Computed values

* mercury sulfide (HgS) in P4<sub>2</sub>/mnm, No. 136, (001)-oriented surface, 12.5 Å slab: r2SCAN-L (remark: doubtful: it includes the strain energy of another functional's geometry) surface energy per unit area 0.3 J/m²
* CrNbTe<sub>5</sub> in P2<sub>1</sub>/m, No. 11: r²SCAN bulk elastic modulus 22 GPa
* hP12-tungsten diboride, Pd-for-W substitution (PdW), doped with 25% palladium: WC mean density of states in a window of roughly ±0.4 eV centred on E<sub>F</sub> 0.241 states/eV per atom
* Ga<sub>4</sub>InAlSeS<sub>5</sub> in Cm, No. 8: rMS-RPBEl electron band mass 0.24 m_0
* GeSi<sub>5</sub> in Amm2, No. 38, Sn-for-Ge substitution (SnGe), sublattice concentration 1/12: PET-OMat-S (machine-learned potential) ΔE<sub>sub</sub> 0.5 eV
* Al<sub>8</sub>Cs<sub>8</sub>AsTe<sub>15</sub> in P1, No. 1: r2SCAN+D3(BJ)-ATM maximum atom-resolved spin moment 0.406 μ_B
* In<sub>6</sub>Co<sub>4</sub>Ca (001) in I-42m, No. 121, 9.5 Å slab: vdW-DF-C09 (remark: doubtful: it includes the strain energy of another functional's geometry) surface energy per unit area 1.5 J/m²
* ordered Sr<sub>0.5</sub>Ca<sub>0.5</sub>Ag in Pmma, No. 51, neutral Ag vacancy (VAg) (next to 2 Ag, 6 Ca and 1 Sr), simulation box of 32 atoms: r²SCAN mean density of states in a window of roughly ±0.4 eV centred on E<sub>F</sub> 0.567 states/eV per atom
* AsTe2, (0001) film, about 11 Å thick, with S for the outermost Te: r²SCAN (remark: doubtful) mean density of states in a window of roughly ±0.2 eV centred on E<sub>F</sub> 0.549 states/eV per atom
* Zr<sub>6</sub>NO<sub>2</sub> in Pnnm, No. 58, neutral O vacancy (VO), simulation box of 36 atoms: DFT-LDA mean density of states in a window of roughly ±0.4 eV centred on E<sub>F</sub> 0.630 states/eV per atom
* Sn<sub>2</sub>InLa<sub>6</sub> (10-10) in P-62m, No. 189, 15.0 Å slab: HSE computed electronic band gap 0.0 eV
* CoIrZrHf in F-43m, No. 216: r2SCAN+rVV10 (remark: not the ground state) total magnetic moment per atom 0.4 μB per atom
* Bi<sub>4</sub>Au<sub>3</sub>AgCs<sub>8</sub> in C2/m, No. 12: GGA-PBEsol volume 42 Å³ per atom
* WTaC in P-3m1, No. 164, neutral C vacancy (VC) (next to 6 Ta), simulation box of 48 atoms: HSE mean density of states in a window of roughly ±0.4 eV centred on E<sub>F</sub> 0.338 states/eV per atom
* OsCrTlO<sub>6</sub> (11-20) in P312, No. 149, 5.1 Å slab: HSE (remark: doubtful: it includes the strain energy of another functional's geometry) surface energy per unit area -0.3 J/m²
* Cd5B3O9F in Cm: HSE computed width of the largest electronic gap close to E<sub>F</sub> 3.439 eV, computed ε(lowest unoccupied) − ε(highest occupied) 3.439 eV
* Sr<sub>2</sub>CN<sub>2</sub>F<sub>2</sub> (11-20) in P-3m1, No. 164, 10.0 Å slab: GAM computed lowest direct bandgap 2.645 eV
* Al<sub>3</sub>In<sub>2</sub>RhY<sub>3</sub> in P-62m, No. 189: r2SCAN+SOC volume 22 Å³ per atom
* Mn2GeO4 in Pbam, (010) surface, 13.9 Å film: HSE (remark: not the ground state) ionization potential 5.1 eV
* SnZrHfS<sub>6</sub>, 2D form: r²SCAN computed width of the largest electronic gap close to E<sub>F</sub> 1.123 eV, computed ε(lowest unoccupied) − ε(highest occupied) 1.123 eV
* AuPd<sub>5</sub>Fe<sub>2</sub> in Pbam, No. 55, neutral Au vacancy (VAu), 32-atom cell, chemical potentials of the pure elements: MACE-MPA-0 (machine-learned potential) defect formation enthalpy ΔH<sub>f</sub> 1.4 eV
* Zn<sub>5</sub>MgO<sub>6</sub> (100) in C2/m, No. 12, 19.1 Å slab: rigid-ion Morse (force field) surface energy per unit area 1.0 J/m²
* ordered Cs<sub>0.5</sub>Na<sub>2.5</sub>Bi in P3m1, No. 156: GGA-PBEsol volume 36 Å³ per atom
* PtCoF<sub>6</sub> (10-10) in R-3, No. 148, 5.8 Å slab: r2SCAN+rVV10 total magnetic moment per atom 0.5 μB per atom
* Sc7CoCl12 in R-3, Zr substituting for Sc (next to 5 Cl and 1 Co), 1 in 14: r2SCAN+rVV10 (remark: doubtful: it includes the strain energy of another functional's geometry) ΔE<sub>sub</sub> 0.8 eV
* Mn2PtNi5 in Pbam: GGA-PBEsol mean density of states in a window of roughly ±0.4 eV centred on E<sub>F</sub> 1.091 states/eV per atom, DOS spin polarization near E<sub>F</sub> 17.94 %, maximum atom-resolved spin moment 3.145 μ_B
* Co2PtTe6 in P-31m: GGA-PBEsol mean density of states in a window of roughly ±0.2 eV centred on E<sub>F</sub> 0.500 states/eV per atom, VRH shear modulus G 31.72 GPa, VRH Young's modulus 81.76 GPa, elastic tensor component C<sub>11</sub> 143.7 GPa, elastic tensor component C<sub>12</sub> 62.08 GPa, elastic tensor component C<sub>13</sub> 38.27 GPa
* TiNiSi-type CoMnGe (001), 10.5 Å slab: GGA-PBEsol mean density of states in a window of roughly ±0.2 eV centred on E<sub>F</sub> 0.678 states/eV per atom, DOS spin polarization near E<sub>F</sub> -24.52 %, maximum atom-resolved spin moment 3.187 μ_B
* Ru<sub>2</sub>HfGe (110) in Fm-3m, No. 225, 4.4 Å slab: BLYP computed electronic band gap 0.0 eV
* Cu<sub>2</sub>YLaO<sub>2</sub>Te<sub>2</sub> in P4mm, No. 99, P-for-Te substitution (PTe) (site 2 of 2), sublattice concentration 1/8: r²SCAN computed width of the largest electronic gap close to E<sub>F</sub> 1.448 eV, computed ε(lowest unoccupied) − ε(highest occupied) 0.000 eV
* Sn<sub>2</sub>ZrS<sub>2</sub>Se<sub>4</sub> in Cm, No. 8, 2D form, 2 layers thick: HSE06+D3 computed lowest direct bandgap 1.637 eV
* In<sub>4</sub>Cu<sub>5</sub>Ni<sub>3</sub> (10-10) in P-3m1, No. 164, 7.4 Å slab: PET-OMat-S (machine-learned potential) surface energy per unit area 1.1 J/m²